First-principles data

CrSiS3 (R-3) was studied in r²SCAN + spin-orbit coupling, where its magnetocrystalline energy equals 0.0074 meV per magnetic atom.

Within r²SCAN + spin-orbit coupling, Y2CoAgC (P4/mmm) is found to have a magnetocrystalline energy of 0.19 meV per magnetic atom.

Within r²SCAN + spin-orbit coupling, Sr3Ir2O9 (R-3c) is found to have a magnetocrystalline energy of 9.9 meV per magnetic atom.

Within r²SCAN + spin-orbit coupling, La2Cr2Ge2N (C2/m) is found to have a magnetocrystalline energy of 0.054 meV per magnetic atom.

Ti6Co5Ir (Immm) was studied in r²SCAN + spin-orbit coupling, where its magnetocrystalline energy equals 0.032 meV per magnetic atom and its anisotropy field equals 1.0 T.

MoCo2Rh (Amm2) was studied in r²SCAN + spin-orbit coupling, where its magnetocrystalline energy equals 0.17 meV per magnetic atom.

Within r²SCAN + spin-orbit coupling, LiVCl3 (C2/m) is found to have a magnetocrystalline energy of 0.018 meV per magnetic atom.

Within r²SCAN + spin-orbit coupling, Mg2Co3Si (R-3m) is found to have a magnetocrystalline energy of 0.27 meV per magnetic atom.

Within r²SCAN + spin-orbit coupling, MgHf4Co5 (P4/mmm) is found to have a magnetocrystalline energy of 0.40 meV per magnetic atom.

Within r²SCAN + spin-orbit coupling, CaCoAs2 (P4/nmm) is found to have a magnetocrystalline energy of 0.27 meV per magnetic atom.

RbK2PtO4 (I-4m2) was studied in r²SCAN + spin-orbit coupling, where its magnetocrystalline energy equals 19 meV per magnetic atom.

Within r²SCAN + spin-orbit coupling, CoIr (P-6m2) is found to have a magnetocrystalline energy of 4.0 meV per magnetic atom.

Within r²SCAN + spin-orbit coupling, Sc3HfCo8 (R3m) is found to have a magnetocrystalline energy of 0.057 meV per magnetic atom and an anisotropy field of 1.9 T.

Within r²SCAN + spin-orbit coupling, V5Mn4Ru (P4/mmm) is found to have a magnetocrystalline energy of 0.0099 meV per magnetic atom.

alpha-manganese sulfide was studied in r²SCAN + spin-orbit coupling, where its magnetocrystalline energy equals -0.15 meV per magnetic atom.

YFeRuSi2 (I-4m2) was studied in r²SCAN + spin-orbit coupling, where its magnetocrystalline energy equals 0.18 meV per magnetic atom.

Ni6Rh2Zn (C2/m) was studied in r²SCAN + spin-orbit coupling, where its magnetocrystalline energy equals 0.030 meV per magnetic atom and its anisotropy field equals 1.4 T.

Within r²SCAN + spin-orbit coupling, ScNi2Pd (P4/mmm) is found to have a magnetocrystalline energy of -0.018 meV per magnetic atom.

CdSnVF6 (P-31c) was studied in r²SCAN + spin-orbit coupling, where its magnetocrystalline energy equals 0.0064 meV per magnetic atom.

Within r²SCAN + spin-orbit coupling, Fe4RhAl5 (Pmmm) is found to have a magnetocrystalline energy of 0.16 meV per magnetic atom.

TaVSe3 (C2/m) was studied in r²SCAN + spin-orbit coupling, where its magnetocrystalline energy equals 0.44 meV per magnetic atom.

Nb2Mn3Sn (P63/mmc) was studied in r²SCAN + spin-orbit coupling, where its magnetocrystalline energy equals 0.087 meV per magnetic atom.

Within r²SCAN + spin-orbit coupling, NiPt (Pmmn) is found to have a magnetocrystalline energy of 1.3 meV per magnetic atom.

V5Se4S4 (C2/m) was studied in r²SCAN + spin-orbit coupling, where its magnetocrystalline energy equals 0.028 meV per magnetic atom.

RhPt4 (R-3m) was studied in r²SCAN + spin-orbit coupling, where its magnetocrystalline energy equals 2.9 meV per magnetic atom.

Within r²SCAN + spin-orbit coupling, Rb2FeIF6 (I4/mmm) is found to have a magnetocrystalline energy of -0.80 meV per magnetic atom.